Calculated properties

a Si dangling bond (backed by three O) near the interface of SiO2 on Si(001), 3.1 Å into the amorphous SiO2 from interface 1, total charge 0, reaction: Si-F + H2O → Si-OH + HF
functional: HSE06 hybrid DFT
remark: one path at one site in one model; not checked against measurements
initial-state energy relative to the isolated neutral passivated site and gas-phase H2O: -0.16 eV
energy at the top of the reaction barrier, taking the isolated uncharged passivated site plus H2O in vacuum as zero: 1.32 eV
energy of the reaction end point, taking the isolated charge-neutral passivated site plus H2O(g) as zero: 0.23 eV

Si dangling bond (two O neighbors and one Si neighbor) near the interface between SiO2 and Si0.75Ge0.25(110) pseudomorphically strained to Si, 1.4 Å into the amorphous SiO2 from interface 1, total charge 0, reaction: Si-Cl + H2O → Si-OH + HCl
functional: RPBE
remark: one path at one site in one model; not checked against measurements
initial-state energy relative to the isolated neutral passivated site and gas-phase H2O: 0.49 eV
energy of the reaction end point, taking the isolated charge-neutral passivated site plus H2O(g) as zero: 0.40 eV